When a nitrogen-on-silicon substitution (N<sub>Si</sub>) in zinc-blende SiGe in F-43m (an ordered alloy, charge 0, spin 1/2, about Td symmetry, nucleus: Ge with 4 Si at 2.40 to 2.41 Å, 7.05 Å from the atom with the most spin, mean of 12 alike) is calculated with DD-PBE0 on HSE06 geometries (remark: rough, as it's sensitive to the k-mesh; the isotropic part lacks core polarization), the isotropic ⁷³Ge hyperfine coupling a is -4.83 MHz and the axial ⁷³Ge hyperfine coupling b (A∥ = a + 2b) is -0.03 MHz.